Simulation summary

Within DFT-r2SCAN, Heusler YAu<sub>2</sub>In(100) (No. 225) is found to have a specific surface energy of 1.21 J/m2. Within r2SCAN+rVV10, Bi<sub>2</sub>OCl<sub>2</sub>F<sub>2</sub>(101) (No. 2) is found to have a specific surface energy of 0.24 J/m2. CaBiO<sub>2</sub>Cl(10-1) (No. 11) was studied in r2SCAN+rVV10, where its specific surface energy equals 0.53 J/m2. Mn<sub>2</sub>(CN<sub>2</sub>)N(10-14) (No. 166) was studied in DFT-r2SCAN, where its specific surface energy equals 0.69 J/m2.